crystal  symmetry  case  functional  remark  result
gas-phase DEA reaction NbF5 + e⁻ → NbF4 + F⁻  -  -  CCSD(T)//ωB97X-D3(BJ)  not checked against measurements  E_th (thermochemical, 0 K) 1.98 eV
L12 LaTl3  Pm-3m  -  RPBE + Boltzmann transport with electron-phonon scattering  the same calculation in r2SCAN missed its lab check on Hall coefficients for a constant mean free path  ordinary Hall effect (OHE) coefficient at 295 K (weak field, negative for electrons) -3.37 ×10⁻¹⁰ m³/C; Hall mobility limited by electron-phonon scattering at T = 295 K 13 cm²/Vs
Cu2O(100) with a bridging OH density of 5.6 nm⁻², as a model of the native oxide on Cu  -  tetrakis(dimethylamido)hafnium adsorbed on a full inhibitor layer of 3-hexyne (bound by hexyne + H* → C6H11*; 2.8 per nm²), at a gas pressure of 10 Pa, in a 1.43 nm² simulation cell  transition-state theory on r2SCAN+rVV10  not checked against measurements; with estimated vibrations  log10 of the equilibrium fractional coverage by the intact molecule at 250 °C, ignoring reactions -10.4
HfZrO4  Pc  F on O's site next to a vacancy of Hf, an ordered alloy, in its lowest form at each charge  HSE06  not checked against measurements  relaxation volume of the defect with charge -3, electron chemical potential at the VBM 7.4 Å³; defect relaxation volume in charge state -3 at E_F = E_CBM 2.1 Å³; ∂E^f/∂ε_biax, (001) plane, tensile ε > 0, q = -3, E_F = VBM -74 meV/%; formation energy change per unit tensile strain under [100] uniaxial stress, q = -3, E_F at the valence band maximum 31 meV/%
clean Si(001)-2×1 having a lone arsenic atom in the subsurface position just under the site  -  reaction SiH2Cl2(g) → SiHCl2* + H* (dissociative adsorption) at the two atoms of one dimer (bare Si and bare Si), surface cell area 2.36 nm²  transition-state theory on HSE06-D3(BJ)//r2SCAN+rVV10  r2SCAN+rVV10 missed its lab check on barriers; its electronic state is in doubt  log10 of the rate in s⁻¹ per unoccupied site for gas-phase reactant at 1 Torr crossing the barrier at 400 °C 2.1; log10 of the rate in s⁻¹ per unoccupied site for gas-phase reactant at 1 Torr crossing the barrier at 600 °C 2.0; log10 of the rate in s⁻¹ per unoccupied site for gas-phase reactant at 1 Torr crossing the barrier at 800 °C 1.9; log10 of the rate in s⁻¹ per unoccupied site for gas-phase reactant at 1 Torr crossing the barrier at 1000 °C 1.9; log10 of the rate constant in s⁻¹ from the adsorbed state at 400 °C 10.0; log10 of the rate constant in s⁻¹ from the adsorbed state at 600 °C 10.5
Cu adatom on free-standing phosphorene  -  -  HSE06  not checked against measurements  binding energy of the free neutral atom to the sheet (positive if bound) 1.67 eV
gas-phase ion-pair formation e⁻ + SbH2(NHMe) → SbH(NHMe)⁺ + H⁻ + e⁻  -  -  B2GP-PLYP-D3(BJ)//ωB97X-D3(BJ)  not checked against measurements  E_th (thermochemical, 0 K) 8.95 eV
W(110) + (2×1)-O(3-fold hollow) at θ = 1/2  -  reaction aniline → C6H6N* + H* (by C-H scission, with the H going to the surface's O), 1.13 nm² surface unit cell  optB88-vdW//r2SCAN+rVV10  not checked against measurements  adsorbed-product state energy with respect to the isolated reactants -0.27 eV
amorphous form of InGaZnO4  -  O atom (bonded to 3 In and 1 Zn at 2.05 to 2.21 Å), defect-free, melt-quenched sample 5  r2SCAN  such values missed their lab check; a learned potential made the glass  oxygen-17 quadrupolar coupling C_Q 1.90 MHz; EFG asymmetry parameter η 0.76
Ge  -  hydrogen interstitial (H_i), at the experimental lattice parameters, charge state -1, C_3v symmetry  HSE06  the cell may be too small  H-Ge bond distance at the defect in the 64-site cell with one k-point 1.658 Å
amorphous Si2N2O network  -  reaction Si-O + H2 → Si-H + H-O of one molecule with one Si-O bond, typical-bond average, N = 3  r2SCAN on r2SCAN+rVV10 geometries  barely checked against measurements; a learned potential made the glass; probably about 0.2 eV too low, to judge by coupled cluster on molecules; at some sites the attacked bond doesn't fully break  saddle-point energy (isolated molecule + pristine glass taken as zero) 3.08 eV; barrier height from the molecule's lowest-energy configuration adjacent to the bond 2.79 eV
reaction Sc(cyclo[C(CH2)CHCHCHCH])(MeCp)2* → Sc(MeCp)2* + cyclo[C(CH2)CHCHCHCH]* on Al/Sc-terminated Al3Sc(111)  -  -  optB88-vdW//rev-vdW-DF2  the same calculation in rev-vdW-DF2 missed its lab check; a bond is so stretched that an adsorbate may be little more than its pieces; the path may rise further; the path may not begin at the reactant's pose; only an estimate, as no saddle converged  energy barrier for the surface reaction from the adsorbed initial state 0.41 eV
amorphous phase of In-Ga-Zn-O with 3:1:2 cation stoichiometry  -  O atom (bonded to 1 In, 1 Ga and 2 Zn; to 2 In and 2 Zn without the defect; 3.64 Å from the defect) at an O vacancy holding two H (charge 0; as two H on metals; the missing O was bonded to 2 In and 1 Ga; nearest metals In at 1.8 Å, Ga at 2.1 Å, In at 2.4 Å, Ga at 3.1 Å and Zn at 3.4 Å)  r2SCAN  such values missed their lab check; a learned potential made the glass; includes a lasting rearrangement of the glass  oxygen-17 quadrupolar coupling C_Q 2.96 MHz; EFG asymmetry parameter η 0.65
gas-phase dissociative electron attachment e⁻ + PhCF3 → C7H5F2 (SMILES F[C](F)c1ccccc1) + F⁻  -  parent molecule: trifluoromethylbenzene  r2SCAN-D4//ωB97X-D3(BJ)  not checked against measurements  E_th (thermochemical, 0 K) 1.56 eV
vapor-phase Si(OH)4 splitting into neutral Si(OH)3 and OH fragments  -  -  PBE0-D3(BJ)//ωB97X-D3(BJ)  not checked against measurements  bond dissociation energy (BDE) at 0 K 5.62 eV
ZrSiO4  I41/amd  Y on Si's site, in the growth that favours it most, with chemical potentials relative to the elements of -8.33 eV for Y and -7.11 eV for Si  r2SCAN with HSE06 band edges + a polaron self-interaction correction  not converged with the cell's size; not checked against measurements  ΔE_f(q = 0) with the Fermi energy at the VBM 5.42 eV
the aqueous cleavage of the Si-Si bond of SiH2(OH)-Si(OH)3 (a cluster model of silicon) by water  -  3 further explicit waters, in pure water, associative path  B3LYP-D4/C-PCM  this method missed its lab check  free energy difference at 25 °C between the two points that fix the ωB97M-V barrier (upper minus lower) 115.3 kJ mol⁻¹
clean Cu(111) surface  -  reaction [C6H6N]* + Hf(OtBu)4 → OtBu* + [C6H6N]Hf(OtBu)3 (Hf(OtBu)4 = tetrakis(tert-butoxo)hafnium) at a full inhibitor layer of aniline (bound by aniline → C6H6N* + ½ H2; 5.4 per nm²), 1.48 nm² surface unit cell  optB88-vdW//r2SCAN+rVV10  not checked against measurements; a surface atom is drawn up, over an unknown barrier; an inhibitor lifts off the surface, over an unknown barrier; an unconfirmed saddle  transition-state energy relative to the separated reactants 0.87 eV; barrier height measured from the adsorbed state 1.89 eV
MeSH adsorbed on Si(100)-(2×1), with one H on each dimer atom  -  associative (non-dissociative) adsorption at 0.85 nm⁻²  RPBE-D3//r2SCAN+rVV10  not checked against measurements  adsorption energy E_ads (negative = exothermic) -0.25 eV
substitutional aluminum at the Zr site in the 180° polarization domain wall lying on (100) in Pca2_1 ZrO2  -  with the tetragonal pattern reversed and the polar layers in register, charge -1, defect at (0, 0, 0) of the non-polar parent's cell, one defect per 51 Å² of wall, wall moving with oxygen crossing the cation plane  r2SCAN on r2SCAN+rVV10 geometries  not checked against measurements  pristine-wall migration barrier for the same area of wall 0.071 eV
TiN  Fm-3m  N lattice sites left vacant at random, 24% of N sites, equivalent to 12.0 per 100 total lattice sites  LDA on PBEsol geometries  -  N(E_F) 0.50 states/(eV atom)
interstitial H near the interface of amorphous HfO2 on amorphous InGaZnO4  -  5.4 Å into the amorphous InGaZnO4 from interface 2, bonded to 1 O at charge +1, bonded to 1 O at charge -1  HSE06  one site in one model; one charge is only metastable; the H stays a proton, with its electrons on the stack's own atoms; its depth differs with its charge; this method missed its lab check  +1/0 CTL referenced to the VBM of amorphous InGaZnO4 4.15 eV; depth of the (+1/0) defect level below the conduction band edge of amorphous InGaZnO4 -1.53 eV; +1/0 CTL referenced to the VBM of amorphous HfO2 3.60 eV; depth of the (+1/0) defect level below the conduction band edge of amorphous HfO2 1.96 eV
gas-phase ion-pair formation e⁻ + GeH2Me → GeHMe⁺ + H⁻ + e⁻  -  -  r2SCAN-D4//ωB97X-D3(BJ)  not checked against measurements  E_th (thermochemical, 0 K) 10.12 eV
cubic zinc-blende Zn0.67Mg0.33O with Ge substituted on 2.08% of the cation sites and 2.08% of the cation sites left vacant for charge compensation  -  fully relaxed Zn30Mg16GeO48 supercell, one special quasi-random structure  LDA  not checked against measurements  energy above the wurtzite phase 28.2 meV per formula unit